{"formula": "amorphous InGaZnO4", "case": "In atom (with a share of the trapped electrons; neighbours O at 2.09, 2.18, 2.28 and 2.44 Å; nearest metal Zn at 2.54 Å; 4.86 Å from the defect) at an O vacancy holding one H (charge -1; as H on metal; the missing O was bonded to 1 Ga and 3 Zn; nearest metals Zn at 1.8 Å, Zn at 1.9 Å, Zn at 2.0 Å, Ga at 3.0 Å and In at 3.3 Å)", "xc": "r2SCAN", "remark": "such values missed their lab check, which had only other elements; a learned potential made the glass; it may ionize in a larger cell; metals trap two of the electrons, and in HSE06 such forms are almost never as stable as charge +1", "quadrupole coupling C_Q of ¹¹⁵In [MHz]": -295, "field-gradient asymmetry η": 0.81}
{"formula": "indium gallium oxide (amorphous, 3 In per 1 Ga)", "case": "In atom (bonded to 6 O at 2.13 to 2.36 Å), defect-free, quenched sample 2", "xc": "LAK on r2SCAN geometries", "remark": "such values missed their lab check, which had only other elements; a learned potential made the glass", "quadrupole coupling C_Q of ¹¹⁵In [MHz]": 187}
{"formula": "a-InGaZnO (In:Ga:Zn = 10:1:1)", "case": "In atom (bonded to 5 O at 2.09 to 2.30 Å), defect-free, quenched sample 3", "xc": "r2SCAN", "remark": "such values missed their lab check, which had only other elements; a learned potential made the glass; the sign means little, as η is near 1", "quadrupole coupling C_Q of ¹¹⁵In [MHz]": -169, "field-gradient asymmetry η": 0.97}
{"formula": "indium zinc oxide (amorphous, 5 In per 1 Zn)", "case": "In atom (bonded to 6 O; 2.65 Å from the defect) at interstitial H (charge +1; as a hydroxyl; nearest metals In at 2.6 Å, In at 2.7 Å, In at 2.7 Å, In at 2.8 Å and In at 3.0 Å)", "xc": "HSE06 on r2SCAN geometries", "remark": "such values missed their lab check, which had only other elements; a learned potential made the glass", "quadrupole coupling C_Q of ¹¹⁵In [MHz]": -92}
{"formula": "amorphous In-Ga-Zn oxide (In:Ga:Zn = 4:2:3)", "case": "In atom (bonded to 5 O; to 6 O without the defect; 2.90 Å from the defect) at an O vacancy holding two H (charge +2; as one H on metal and a hydroxyl; the missing O was bonded to 3 In and 1 Zn; nearest metals In at 2.0 Å, Zn at 2.1 Å, In at 2.3 Å, In at 2.7 Å and Ga at 3.1 Å)", "xc": "LAK on r2SCAN geometries", "remark": "such values missed their lab check, which had only other elements; a learned potential made the glass", "quadrupole coupling C_Q of ¹¹⁵In [MHz]": 213}
{"formula": "a-InGaZnO (In:Ga:Zn = 4:1:1)", "case": "In atom (bonded to 6 O; 2.97 Å from the defect) at interstitial H (charge +1; as a hydroxyl; nearest metals In at 2.7 Å, In at 2.8 Å, In at 2.9 Å, In at 3.0 Å and In at 3.1 Å)", "xc": "LAK on r2SCAN geometries", "remark": "such values missed their lab check, which had only other elements; a learned potential made the glass; includes a lasting rearrangement of the glass", "quadrupole coupling C_Q of ¹¹⁵In [MHz]": 338}
{"formula": "a-InGaZnO (In:Ga:Zn = 3:1:2)", "case": "In atom (bonded to 5 O at 2.05 to 2.34 Å), defect-free, quenched sample 5", "xc": "HSE06 on r2SCAN geometries", "remark": "such values missed their lab check, which had only other elements; a learned potential made the glass", "quadrupole coupling C_Q of ¹¹⁵In [MHz]": -147}
{"formula": "a-InGaZnO (In:Ga:Zn = 3:1:1)", "case": "In atom (bonded to 6 O at 2.11 to 2.33 Å), defect-free, quenched sample 1", "xc": "LAK on r2SCAN geometries", "remark": "such values missed their lab check, which had only other elements; a learned potential made the glass", "quadrupole coupling C_Q of ¹¹⁵In [MHz]": -189}
{"formula": "a-InGaZnO (In:Ga:Zn = 5:1:3)", "case": "In atom (bonded to 6 O; 3.40 Å from the defect) at interstitial H (charge -1; as H on metal; nearest metals In at 1.8 Å, In at 2.3 Å, In at 2.4 Å, Zn at 2.7 Å and In at 3.4 Å)", "xc": "LAK on r2SCAN geometries", "remark": "such values missed their lab check, which had only other elements; a learned potential made the glass; usually not the lowest form at this charge; includes a lasting rearrangement of the glass", "quadrupole coupling C_Q of ¹¹⁵In [MHz]": -145}
{"formula": "amorphous In2O3", "case": "In atom (bonded to 5 O; 3.64 Å from the defect) at interstitial H (charge -1; as H on metal; nearest metals In at 1.8 Å, In at 1.9 Å, In at 3.2 Å, In at 3.3 Å and In at 3.4 Å)", "xc": "LAK on r2SCAN geometries", "remark": "such values missed their lab check, which had only other elements; a learned potential made the glass; usually not the lowest form at this charge; includes a lasting rearrangement of the glass", "quadrupole coupling C_Q of ¹¹⁵In [MHz]": -93}